DFT results

formula & symmetry & expt. & method & result \\
\hline
LaCoRhGa2 & P21/m & - & r2SCAN & logarithmic volume derivative of the magnetic moment 3.54; bulk modulus under hydrostatic loading 94.6 GPa \\
F$_6$NaOs & Fm$\bar{3}$m & - & r2SCAN & size of the spin moment per osmium atom with spin-orbit interaction included 1.37 μ_B \\
BaO$_{15}$Sr$_4$Ti$_5$ & P4/mmm & Ba0.2Sr0.8TiO3 (alloy, cubic perovskite, Pm-3m): density 5.317 g/cm³ (ceramic, X-ray (theoretical) density from measured unit cell volume, X-ray diffraction) & r2SCAN & calculated density 5.31 g/cm^3 \\
Mo$_2$O$_4$Zn & P1 & - & r2SCAN+U & magnetic moment 0.0 μ_B/atom \\